LO phonon: calculated and measured

CsCl-type TlBr (Pm-3m). Calculations give 113 cm⁻¹ with LDA, 104 cm⁻¹ with HSE06, 99.3 cm⁻¹ with PBE, 106 cm⁻¹ with PBE0 and 109 cm⁻¹ with r2SCAN. In the lab it is 101 cm⁻¹ (infrared reflectivity oscillator fit).

zinc-blende GaSb. Calculations give 236 cm⁻¹ with r²SCAN+D3, 235 cm⁻¹ with HSE06, 235 cm⁻¹ with r²SCAN+rVV10, 235 cm⁻¹ with r²SCAN+D4 and 232 cm⁻¹ with r2SCAN. Measurements give 241 cm⁻¹ (zincblende, 4 K) and 233 cm⁻¹ (Raman).

KI (Fm-3m). Calculations give 127 cm⁻¹ with PBE, 131 cm⁻¹ with PBE0, 131 cm⁻¹ with HSE06, 146 cm⁻¹ with LDA and 135 cm⁻¹ with PBEsol. Measurements give 139 cm⁻¹ (rock-salt, single crystal, from assignment of second-order Raman spectra), 142 cm⁻¹ (NaCl structure, 95 K, inelastic neutron scattering), 141 cm⁻¹ (rock salt) and 138 cm⁻¹ (derived from TO frequency and measured dielectric constants, Lyddane-Sachs-Teller relation).

B1 LiBr. Calculations give 336 cm⁻¹ with r²SCANh, 337 cm⁻¹ with PBEsol, 331 cm⁻¹ with HSE06, 334 cm⁻¹ with r2SCAN and 347 cm⁻¹ with LDA. In the lab it is 325 cm⁻¹ (NaCl type, infrared reflectivity oscillator fit) and 324 cm⁻¹.

B1 RbCl. Calculations give 172 cm⁻¹ with r2SCAN, 161 cm⁻¹ with PBE, 166 cm⁻¹ with PBE0, 166 cm⁻¹ with HSE06 and 155 cm⁻¹ with BLYP. In the lab it is 173 cm⁻¹ (NaCl structure, 80 K, inelastic neutron scattering).

B1 NaI. Calculations give 169 cm⁻¹ with PBE0, 163 cm⁻¹ with PBE, 172 cm⁻¹ with r2SCAN, 180 cm⁻¹ with LDA and 172 cm⁻¹ with PBEsol. Experiment gives 170 cm⁻¹ (NaCl structure, 100 K, inelastic neutron scattering), 181 cm⁻¹ (infrared reflectivity oscillator fit), 180 cm⁻¹ (NaCl type, infrared reflection analysis) and 21.8 meV, or 176 cm⁻¹ (300 K).

rock-salt EuS. Calculations give 253 cm⁻¹ with B3LYP, 267 cm⁻¹ with HSE06+D3, 257 cm⁻¹ with HSE06 and 258 cm⁻¹ with HSEsol. In the lab it is 278 cm⁻¹ (cubic, 2 K, IR measurement), 266.5 cm⁻¹ (cubic, IR measurement) and 266 cm⁻¹ (300 K).

cubic Mg2Si. Calculations give 335 cm⁻¹ with PBE, 358 cm⁻¹ with PBE0, 353 cm⁻¹ with r2SCAN, 357 cm⁻¹ with r²SCAN+D4 and 348 cm⁻¹ with LDA. Experiment gives 350 cm⁻¹ (300 K, free-carrier Drude term subtracted, dispersive Fourier reflection spectroscopy).

zinc-blende BN. Calculations give 1296 cm⁻¹ with r2SCAN, 1333 cm⁻¹ with PBE0, 1298 cm⁻¹ with LDA, 1353 cm⁻¹ with r²SCAN0 and 1310 cm⁻¹ with r²SCAN+D3. Experiment gives 162 meV, or 1310 cm⁻¹ (zinc blende, approximate, Raman spectroscopy), 161.6 meV, or 1303 cm⁻¹ (zincblende, single crystal, 300 K, 633 nm laser light) and 1305 cm⁻¹ (cubic, polycrystal, Raman scattering).

zinc-blende InP (F-43m). Calculations give 347 cm⁻¹ with PBE0, 338 cm⁻¹ with r2SCAN, 313 cm⁻¹ with RPBE, 331 cm⁻¹ with PBEsol and 331 cm⁻¹ with B3LYP. Experiment gives 345 cm⁻¹ (bulk reference value), 348 cm⁻¹ (300 K) and 10.34 THz, or 344.9 cm⁻¹ (298 K, Raman).

cubic SrF2. Calculations give 386 cm⁻¹ with r2SCAN, 366 cm⁻¹ with PBE, 382 cm⁻¹ with HSE06, 383 cm⁻¹ with PBE0 and 399 cm⁻¹ with LDA. Measurements give 384 cm⁻¹ (fluorite, 80 K).

NaCl-type AgF. Calculations give 293 cm⁻¹ with PBE0, 281 cm⁻¹ with B3LYP, 304 cm⁻¹ with r²SCANh, 290 cm⁻¹ with HSE06 and 305 cm⁻¹ with HSEsol. Measurements give 9.6 THz, or 320 cm⁻¹ (NaCl structure).

rock-salt KF. Calculations give 314 cm⁻¹ with PBEsol, 301 cm⁻¹ with PBE, 321 cm⁻¹ with r2SCAN, 315 cm⁻¹ with PBE0 and 339 cm⁻¹ with LDA. In the lab it is 326 cm⁻¹ (cubic), 330 cm⁻¹, 334 cm⁻¹ (rock salt) and 324 cm⁻¹.

LiF (Fm-3m). Calculations give 668 cm⁻¹ with LDA, 638 cm⁻¹ with PBEsol, 659 cm⁻¹ with r2SCAN, 651 cm⁻¹ with PBE0 and 666 cm⁻¹ with HSEsol. In the lab it is 662 cm⁻¹ (cubic), 659 cm⁻¹ (NaCl type) and 660 cm⁻¹ (NaCl structure, 298 K, IR reflectivity analysis).

zinc-blende GaN (F-43m). Calculations give 773 cm⁻¹ with r²SCAN0, 712 cm⁻¹ with PBEsol, 749 cm⁻¹ with HSE06, 751 cm⁻¹ with PBE0 and 691 cm⁻¹ with PBE. In the lab it is 742 cm⁻¹ (zincblende), 741 cm⁻¹ (zincblende, 300 K, Raman scattering) and 730 cm⁻¹ (zincblende, 300 K, Raman scattering).

rock-salt CaO. Calculations give 563 cm⁻¹ with r2SCAN, 580 cm⁻¹ with HSEsol, 569 cm⁻¹ with HSE06, 551 cm⁻¹ with PBEsol and 569 cm⁻¹ with LDA. Measurements give 587 cm⁻¹ (NaCl type, infrared reflection analysis), 577 cm⁻¹ and 585 cm⁻¹.